First-principles data

r2SCAN+rVV10 predicts that R-3m RbTmO2(10-11) on Pnma YScO3(100) has an ideal work of separation of 1.04 J/m2, a smallest cross-interface atomic separation of 2.09 Å and an interfacial dipole of -2.75 eV.
r2SCAN+rVV10 gives P63/m LaBr3(10-10) on F-43m GaAs(111)B an ideal work of separation of 0.0698 J/m2, a smallest cross-interface atomic separation of 2.63 Å and an interfacial dipole of -0.270 eV.
r2SCAN+rVV10 gives CoSi(110) on a BaF2(110) substrate (remark: this method failed a lab check: work of separation) an ideal work of separation of 0.752 J/m2.
r2SCAN+rVV10 gives TiO2(110) [P42/mnm] on a SnSe2(0001) substrate an ideal work of separation of 0.283 J/m2, a smallest cross-interface atomic separation of 3.05 Å and an interfacial dipole of -0.139 eV.